formula; case; functional; remark; result
clean TiN (100) facet; tris(cyclopentadienyl)lanthanum adsorbed, surface cell area 1.16 nm²; rev-vdW-DF2//r2SCAN+rVV10; not checked against measurements; adsorption energy for molecular (undissociated) adsorption, negative if favourable -1.02 eV
H-covered Ru(0001) (1 ML, fcc sites); methoxo(methyl)bis(methylcyclopentadienyl)hafnium adsorbed, surface cell area 1.01 nm²; transition-state theory on optB88-vdW//r2SCAN+rVV10; "not checked against measurements; another reaction may be faster; crowded by its periodic images"; "Arrhenius desorption activation energy of the intact molecule at 250 °C 0.91 eV; log10 of the rate coefficient for molecular desorption in s⁻¹ at 150 °C 7.7; log10 of the rate coefficient for molecular desorption in s⁻¹ at 250 °C 9.8; log10 of the rate coefficient for molecular desorption in s⁻¹ at 350 °C 11.2; log10 of the rate coefficient for molecular desorption in s⁻¹ at 450 °C 12.2"